DFT results

orthorhombic silver molybdenum chloride (Ag3MoCl8) (C222); r2SCAN+U+rVV10; formation energy -0.79 eV per atom
triclinic Ni3Pd2Pt intermetallic (P-1); r2SCAN meta-GGA; formation energy -0.02 eV per atom
V6CrRu (Cmmm); r2SCAN meta-GGA; formation energy -0.17 eV per atom
Sc3ZrSi8 (Pmm2); r2SCAN meta-GGA; formation energy -0.55 eV per atom
tetragonal calcium nickel platinum antimonide (Ca2NiPt3Sb4) (P-4m2); r2SCAN meta-GGA; formation energy -0.70 eV per atom
orthorhombic Ca6Rh2Pt intermetallic (Immm); r2SCAN meta-GGA; formation energy -0.44 eV per atom
orthorhombic barium chromium telluride (Ba2CrTe3) (Pnma); r2SCAN+rVV10; formation energy -1.46 eV per atom
rhombohedral sodium calcium osmium oxide (NaCa3OsO6) (R-3c); r2SCAN meta-GGA; formation energy -2.47 eV per atom
Pt5InBi (P4/mmm); r2SCAN meta-GGA; formation energy -0.27 eV per atom
In(NO3)3·5H2O (C2/c); r2SCAN+rVV10; formation energy -0.88 eV per atom
orthorhombic ordered Hg0.5Zn0.5Te (Pmc21); r2SCAN+rVV10; formation energy -0.34 eV per atom
monoclinic rubidium beryllium hydride (RbBeH3) (P21/c); r2SCAN meta-GGA; formation energy -0.32 eV per atom
monoclinic Li2CuAt3 (Cc); r2SCAN+rVV10; formation energy -0.73 eV per atom
CrNb2Te2Se4 (P1); r2SCAN+rVV10; formation energy -0.73 eV per atom
C18H16ClNO (P21); r2SCAN+rVV10; formation energy -0.02 eV per atom
monoclinic V3CSe3 (P21/m); r2SCAN meta-GGA; formation energy -0.76 eV per atom